Within r2SCAN on HSE06 geometries, interstitial Ru in diamond cubic Si (space group Fd-3m) (charge 0, spin 1, about Td symmetry, nucleus: Si with 4 Si at 2.33 to 2.39 Å and 1 Ru at 2.44 Å, 2.44 Å from the atom with the most spin, mean of 4 alike) (remark: the isotropic part lacks core polarization) is found to have an isotropic ²⁹Si hyperfine parameter A_iso of -16.8 MHz and a ²⁹Si anisotropic hyperfine parameter b (with A∥ = a + 2b) of 4.46 MHz. Within PBEsol on HSE06 geometries, the V_N defect in disilicon dinitride oxide (space group Cmc21, no. 36) (charge +2, spin 1/2, about C1 symmetry, nucleus: Si with 1 O at 1.62 Å and 3 N at 1.71 to 1.75 Å, 2.91 Å from the atom with the most spin) (remark: this charge is never the stable one; the isotropic part lacks core polarization) is found to have an isotropic ²⁹Si hyperfine parameter A_iso of -13.2 MHz and a ²⁹Si anisotropic hyperfine parameter b (with A∥ = a + 2b) of -1.29 MHz. Fe on Si's site in 4H-SiC (space group P63mc) (4H polytype, charge -2, spin 2, on the hexagonal site of Si, about Cs symmetry, nucleus: Si with 4 C at 1.82 to 1.91 Å, 3.07 Å from the atom with the most spin, mean of 3 alike) was studied in HSE06 (remark: sensitive to the k-mesh; the isotropic part lacks core polarization), where its isotropic ²⁹Si hyperfine parameter A_iso equals -6.52 MHz and its ²⁹Si anisotropic hyperfine parameter b (with A∥ = a + 2b) equals -0.51 MHz. Within r2SCAN on HSE06 geometries, the V_N defect in β-silicon nitride (charge 0, spin 1/2, on the N site with 3 Si at a mean 1.73 Å, about Cs symmetry, nucleus: Si with 3 N at 1.73 to 1.74 Å, with the most spin) (remark: the isotropic part lacks core polarization) is found to have an isotropic ²⁹Si hyperfine parameter A_iso of -824 MHz and a ²⁹Si anisotropic hyperfine parameter b (with A∥ = a + 2b) of -49.3 MHz. Al on Si's site next to C on Si's site in α-quartz SiO2 (space group P3221) (charge 0, spin 1/2, about C1 symmetry, nucleus: Si with 4 O at 1.60 to 1.66 Å, 1.66 Å from the atom with the most spin) was studied in PBEsol on HSE06 geometries (remark: the isotropic part lacks core polarization), where its isotropic ²⁹Si hyperfine parameter A_iso equals 38.6 MHz and its ²⁹Si anisotropic hyperfine parameter b (with A∥ = a + 2b) equals -0.73 MHz. The C_Si–V_Si center in zinc-blende SiGe (space group F-43m, no. 216) (an ordered alloy, charge +1, spin 1/2, about Cs symmetry, nucleus: Si with 4 Ge at 2.39 to 2.47 Å, 2.47 Å from the atom with the most spin, mean of 2 alike) was studied in HSE06 (remark: sensitive to the k-mesh; the isotropic part lacks core polarization), where its isotropic ²⁹Si hyperfine parameter A_iso equals -14.2 MHz and its ²⁹Si anisotropic hyperfine parameter b (with A∥ = a + 2b) equals -3.89 MHz.